Simulation summary

the reaction Al(CH3)* + H* → Al* + CH4* on Rh(100) was studied in r2SCAN+rVV10//rev-vdW-DF2 (remark: the same calculation in rev-vdW-DF2 missed its lab check), where its activation energy relative to the separately adsorbed reactants equals 1.48 eV.